When Ga2AlBAs4 (R3m, No. 160) is calculated with HSE06 hybrid DFT, the theoretical widest gap in the density of states around E_F is 0.952 eV and the theoretical ε(lowest unoccupied) − ε(highest occupied) is 0.952 eV.

When the point defect Zr_In (site 2 of 3) in Ag3CuIn4Te8 (P-4, No. 81) (1 out of 8) is calculated with r2SCAN+D3(BJ), the theoretical widest gap in the density of states around E_F is 0.632 eV and the theoretical ε(lowest unoccupied) − ε(highest occupied) is 0.000 eV.

We ran DFT (PBEsol) on the point defect S_O (next to 5 Ca and 1 Mg) in Ca3MgO4 (Cmmm, No. 65) (1 out of 16) and found that its theoretical widest gap in the density of states around E_F is 3.407 eV and its theoretical ε(lowest unoccupied) − ε(highest occupied) is 3.407 eV.

We ran HSE06@PBE on the neutral point defect Ar_i in SnPtS4 (P3m1, No. 156) (24-site supercell) and found that its theoretical widest gap in the density of states around E_F is 0.918 eV and its theoretical ε(lowest unoccupied) − ε(highest occupied) is 0.918 eV.

We ran r2SCAN+D3(BJ) on the neutral point defect V_Se (site 1 of 3) in ordered GaTe0.125Se0.375S0.5 (Pm, No. 6) (32-site supercell) and found that its theoretical widest gap in the density of states around E_F is 0.414 eV and its theoretical ε(lowest unoccupied) − ε(highest occupied) is 0.414 eV.

We ran HSE06 hybrid DFT on LaInOSe2 (Aem2, No. 39) and found that its theoretical widest gap in the density of states around E_F is 1.969 eV and its theoretical ε(lowest unoccupied) − ε(highest occupied) is 1.969 eV.

We ran r2SCAN meta-GGA on ZnTiF6 (P-31c, No. 163) and found that its theoretical widest gap in the density of states around E_F is 4.688 eV and its theoretical ε(lowest unoccupied) − ε(highest occupied) is 4.688 eV.

When ordered Ga0.875Al0.125Se0.75S0.25 (P3m1, No. 156) is calculated with HSE06+D3(BJ), the theoretical widest gap in the density of states around E_F is 1.658 eV and the theoretical ε(lowest unoccupied) − ε(highest occupied) is 1.658 eV.

When the point defect Te_I (next to 3 Cs, 1 In and 2 Rb) in Cs2RbInI4 (P2/m, No. 10) (1 out of 16) is calculated with r2SCAN meta-GGA, the theoretical widest gap in the density of states around E_F is 1.858 eV and the theoretical ε(lowest unoccupied) − ε(highest occupied) is 0.912 eV.

We ran r2SCAN meta-GGA on As substituting for Te (next to 1 Be and 3 Zn) in BeZnTe2 (Pmn21) (1 in 16) and found that its theoretical widest gap in the density of states around E_F is 2.158 eV and its theoretical ε(lowest unoccupied) − ε(highest occupied) is 0.000 eV.

When the point defect Ta_Ge (site 2 of 2) in α-Ge3N4 (1 out of 12) is calculated with HSE06 hybrid DFT, the theoretical widest gap in the density of states around E_F is 3.639 eV and the theoretical ε(lowest unoccupied) − ε(highest occupied) is 0.000 eV.

We ran HSE06 hybrid DFT on the neutral point defect V_O (next to 3 In and 1 Mg) in ordered Mg0.5Cd0.5In2O4 (R3m, No. 160) (28-site supercell) and found that its theoretical widest gap in the density of states around E_F is 0.763 eV and its theoretical ε(lowest unoccupied) − ε(highest occupied) is 0.763 eV.